Calculated properties

At the ωB97M-V/SMD//B3LYP-D4 level, the first transition state in the aqueous cleavage of the Si-C bond of Si(OH)F2-CH2SiH3 (a cluster model of SiC or SiCO) by HF with H3O⁺ (3 further explicit waters, etchant at 1 mol/L, its parts already together, associative path; at this point: Si-F forms and H transfer) shows a Si-C Wiberg bond order (bond to the leaving group) of 0.81, an IAO partial charge of the central Si of 1.93 e, a charge of the departing C atom in the intrinsic atomic orbital basis of -1.14 e and a WBI of the forming Si–F bond of 0.17.
At the ωB97M-V/SMD//B3LYP-D4 level, the second transition state in the aqueous cleavage of the Si-C bond of Si(CH3)(OH)2-CH3 (a cluster model of a low-k organosilicate) by OH⁻ (3 further explicit waters, etchant at 1 mol/L, associative path; at this point: Si-C breaks and H transfer) shows a Si-C Wiberg bond order (bond to the leaving group) of 0.21, an IAO partial charge of the central Si of 1.77 e and a charge of the departing C atom in the intrinsic atomic orbital basis of -1.07 e.
At the ωB97M-V/SMD//B3LYP-D4 level, the intermediate in the aqueous cleavage of the Si-C bond of Si(OH)3-CF3 (a cluster model of a low-k film, as made or after a plasma) by OH⁻ (3 further explicit waters, etchant at 1 mol/L, associative path; at this point: adduct) shows a Si-C Wiberg bond order (bond to the leaving group) of 0.58, an IAO partial charge of the central Si of 1.74 e and a charge of the departing C atom in the intrinsic atomic orbital basis of 0.55 e.
According to ωB97M-V/SMD//B3LYP-D4, the intermediate in the aqueous cleavage of the Si-C bond of Si(OH)2F-CH2SiH3 (a cluster model of SiC or SiCO) by water (helped by ethylenediamine) (3 further explicit waters, etchant at 1 mol/L, associative path; at this point: adduct) has a Si-C Wiberg bond order (bond to the leaving group) of 0.71, an IAO partial charge of the central Si of 1.81 e and a charge of the departing C atom in the intrinsic atomic orbital basis of -1.12 e.